Computed values

compound & symmetry & theory & result \\
\hline
AsCu₂O₅ & Cmcm, No. 63 & DFT (r2SCAN) & mean Bader effective charge Q_B of Cu 1.36 e; mean Bader effective charge Q_B of As 2.81 e; mean Bader effective charge Q_B of O -1.11 e \\
Al₂La₃Mg & P3̄m1, No. 164 & DFT (r2SCAN) & La 5d orbital occupancy per atom 2.4; occupied La 5d band centre relative to E_F -1.49 eV; La 4f orbital occupancy per atom 0.1; occupied La 4f band centre relative to E_F -0.81 eV; Al 3p orbital occupancy per atom 2.1; occupied Al 3p band centre relative to E_F -1.30 eV \\
Ba3TiAs4 & Pnma & r2SCAN+rVV10 & As 4p orbital occupancy per atom 4.3; normalized first moment of the occupied As 4p projected density of states about the VBM -1.60 eV \\
AlCa₂Ni₄P₃ & P4̄m2, No. 115 & DFT (r2SCAN) & mean Bader effective charge Q_B of Ca 1.37 e; mean Bader effective charge Q_B of Ni -0.44 e; mean Bader effective charge Q_B of Al 1.76 e; mean Bader effective charge Q_B of P -0.91 e \\
BaMg2F6 & P4/mmm & DFT (r2SCAN) & electron DOS mass m_de 0.59 m_e; N_C (300 K) 1.1e+19 per cm³; ΔE to next CB 0.34 eV; valence-band hole effective mass 11 m_e; density of states effective mass of holes 16 m_e; N_V (300 K) 1.7e+21 per cm³ \\
AsNbSe₅ & P2₁/m, No. 11 & r2SCAN+rVV10 & principal EFG component V_zz at the Nb site 2.56 ×10²¹ V/m²; asymmetry parameter η of the Nb EFG tensor 0.68; magnitude of the Nb quadrupole coupling constant 19.8 MHz; highest NQR transition frequency for Nb 3.17 MHz; principal EFG component V_zz at the As site -2.73 ×10²¹ V/m²; asymmetry parameter η of the As EFG tensor 0.89 \\
CaAgGa2Al & I-4m2 & DFT (r2SCAN) & modulus of rigidity (G) 34.2 GPa; Young modulus 88.0 GPa; Poisson ratio 0.29; theoretical density 5.25 g/cc; bulk modulus B 67.4 GPa; A_U 0.17 \\
Sr3CdO4 & Cmmm & DFT (r2SCAN) & mean Bader effective charge Q_B of Sr 1.54 e; mean Bader effective charge Q_B of Cd 1.15 e; mean Bader effective charge Q_B of O -1.44 e \\